DFT results

LDA run on CaZrO3 in P3m1, neutral Zr vacancy (V_Zr), under +2% of biaxial strain in the (0001) plane (on the ordered crystal's own axes), 30-atom cell finished: net magnetic moment of the simulation cell (spin only) = 2 μB, largest single-site spin moment (m_max) = 0.467 μB
PBE run on CsK3Hg4Sb4 in P2/m, Hg-site In (In_Hg) (site 1 of 2), 12.5% In (remark: doubtful) finished: net magnetic moment of the simulation cell (spin only) = 0.334 μB, largest single-site spin moment (m_max) = 0.027 μB